DFT results

| compound | symmetry | case | method | calculated electronic band gap [eV] | experimental value |
|---|---|---|---|---|---|
| BiSScTe$_2$ | - | two-dimensional crystal | DFT-HSE06 | 1.41 | - |
| O$_6$PbSrTi$_2$ | Cmcm | - | RPBE | 1.55 | Pb0.5Sr0.5TiO3 (alloy): optical gap = 3.55 eV (film) |
| AgReO4 | I41/a | +3.6% biaxial strain in the (100) plane | HSE06@PBE | 3.85 | - |
| Be2ZnF6 | C222 | +2.4% biaxial strain in the (001) plane | PBE+D3(BJ) | 6.06 | - |